Computed values

| Crystal | System | Functional | Remark | Result |
|---|---|---|---|---|
| gaseous methylhydrazine (MeNHNH2) | C atom (bonded to 3 H and N), isolated molecule | CCSD(T) with a fixed core hole on r²SCAN+rVV10 geometries | - | shift in C 1s core ionisation energy relative to carbon attached to 4 H in CH4 gas 0.77 eV |
| Mo(110) surface with a 1/2 ML (2×1) oxygen overlayer in threefold sites | C atom (in C3H7O; bonded to H, O and 2 C) of reacted Ti(OiPr)4 (split into C9H21O3Ti (on Mo and O) and C3H7O (on Mo)), coverage 0.55 per nm² | r²SCAN ΔSCF on r²SCAN+rVV10 geometries | not checked against measurements; other products may be lower | core-level C 1s binding-energy shift (relative to C bonded to H, O and 2 C in gaseous Ti(OiPr)4, after adding the adsorbate-free surface's work function) -0.47 eV; initial-state part of the C 1s shift (relative to C bonded to H, O and 2 C in gaseous Ti(OiPr)4, after adding the adsorbate-free surface's work function) 1.46 eV; final-state (screening) part of the C 1s shift (relative to C bonded to H, O and 2 C in gaseous Ti(OiPr)4, after adding the adsorbate-free surface's work function) -1.93 eV |
| amorphous SiO2 with 4.1 F per nm² | C atom (bonded to 3 H and C) of intact adsorbed BuPO3H2, coverage 0.69 per nm² | r²SCAN ΔSCF on r²SCAN+rVV10 geometries | not checked against measurements; one small patch, and a learned potential made the glass; the surface is metastable, as it has a lower form | core-level C 1s binding-energy shift (relative to C bonded to 3 H and C in gaseous BuPO3H2) -0.01 eV; initial-state part of the C 1s shift (relative to C bonded to 3 H and C in gaseous BuPO3H2) 0.68 eV; final-state (screening) part of the C 1s shift (relative to C bonded to 3 H and C in gaseous BuPO3H2) -0.69 eV |
| surface-hydroxylated anatase TiO2(001) (4.7 OH_t/nm²) | C atom (in C7H18NSi, which has no bond to the surface; bonded to 3 H and Si; C-Si 1.85 Å; one of 2 alike) of reacted trimethyl(pyrrolidino)silane (turned into C7H18NSi (with H from the slab, with no bond to the surface)), coverage 0.78 per nm² | r²SCAN ΔSCF on r²SCAN+rVV10 geometries | not checked against measurements; the real surface's full reconstruction is left out; other products may be lower | core-level C 1s binding-energy shift (relative to C bonded to 3 H and Si in gaseous SiMe3(NC4H8)) 0.78 eV; initial-state part of the C 1s shift (relative to C bonded to 3 H and Si in gaseous SiMe3(NC4H8)) 1.69 eV; final-state (screening) part of the C 1s shift (relative to C bonded to 3 H and Si in gaseous SiMe3(NC4H8)) -0.91 eV |